When ZnIn4N4S [R3m] (-1% biaxial strain in the (0001) plane) is calculated with PET-OMAD-S (machine-learned potential), the volume is 16.0 Å³ per atom. When Ba2CuAl7 [P-4m2] is calculated with SevenNet-0 (machine-learned potential), the volume is 23.2 Å³ per atom.